V_O with added N near the a-HfO2/a-In2O3 interface, distance from interface 1 into the amorphous HfO2: 1.0 Å / TASK (remark: one site in one model; the defect moves or rebonds away from this site; includes a wider rearrangement of the stack; the same calculation in HSE06 missed its lab check) / trap energy E_T − E_V for the +5/+4 transition, with respect to the a-In2O3 valence band: 0.73 eV / trap energy E_T − E_V for the +4/+2 transition, with respect to the a-In2O3 valence band: 1.30 eV